First-principles data

Nb_W+F_S complex, two substituents on neighbouring sites, in isolated free-standing monolayer 2H-WS2 / DFT-HSE06 (remark: not checked against measurements) / formation energy when neutral (from bcc Nb, F2 gas, bcc W and α-S): -2.39 eV
OH2-for-S substitution in a suspended 2H-MoS2 monolayer / DFT-HSE06 (remark: the same atoms are lower as another defect; a lower bound, as the guest's own compounds aren't counted; not checked against measurements) / formation energy of the neutral defect under Mo-rich conditions, with O from O2 gas and H from H2 gas: -0.77 eV / formation energy of the neutral defect under S-rich conditions, with O from O2 gas and H from H2 gas: 0.69 eV